Simulation summary

- SrSe2O5 (P-1): HSE06 theoretical band gap 4.74 eV
- MgYZn (P-62m, no. 189): r²SCAN magnetic moment 0.00 μ_B/atom
- Br24H32N8SiTe3 (Pm-3m, no. 221): HSE06+D3 theoretical fundamental gap including spin–orbit effects 2.22 eV, ρ_calc 3.57 g/cc, decomposition energy (negative if stable) 11 meV per atom
- Mn2ScO5 (Cmcm): r²SCAN largest site-resolved magnetic moment 2.90 Bohr magnetons, volume magnetization μ_0M 0.00 T, absolute spin polarisation at the Fermi level 0.00 %, energy of the lowest non-ferromagnetic order relative to the ferromagnetic state -39 meV per magnetic atom